Q: What does r2SCAN give for the Mg-Ta-Ru compound MgTa3Ru4 (space group I4/mmm)?
A: The C11 is 392 GPa, the C12 is 166 GPa, the C13 is 165 GPa, the C33 is 406 GPa, the C44 is 113 GPa and the C66 is 108 GPa.

Q: What does r2SCAN give for the Sr-Rh-Zn compound SrRh3Zn2 (space group P6/mmm)?
A: The C11 is 182 GPa, the C12 is 94.2 GPa, the C13 is 90.8 GPa, the C33 is 238 GPa and the C44 is 59.5 GPa.

Q: What does r2SCAN give for gamma-Zn3(PO4)2?
A: The C44 is 36.8 GPa, the C55 is 26.3 GPa, the C66 is 27.0 GPa, the C15 is -5.9 GPa, the C25 is -9.8 GPa and the C35 is -11.8 GPa.

Q: What does r2SCAN give for La3Ir2Sn4 (space group C2/m)?
A: The C46 is 4.6 GPa.